Calculated properties

| Crystal | Space group | System | Functional | Calculated bandgap [eV] |
|---|---|---|---|---|
| Zr3Si3P8 | P-6 | at 20 GPa | DFT-r2SCAN | 0.00 |